Computed values

Formula & Symmetry & Case & Theory & Remark & Spin density integrated over the atom's Voronoi cell [electrons] \\
\hline
monoclinic HfO2 & P21/c & Ca on Hf's site next to Zr on Hf's site, charge -1, spin 1/2, about C1 symmetry, nucleus: Hf with 7 O at 2.03 to 2.34 Å, 2.04 Å from the atom with the most spin & PBEsol on HSE06 geometries & this charge is never the stable one & -0.011 \\
3C-SiC & F-43m & B on C's site next to B on C's site, 3C polytype, charge +1, spin 1/2, about Cs symmetry, nucleus: Si with 3 C at 1.88 to 1.89 Å and 1 B at 1.96 Å, 1.96 Å from the atom with the most spin, mean of 2 alike & DD-PBE0 on HSE06 geometries & probably depends on the cell's size & 0.016 \\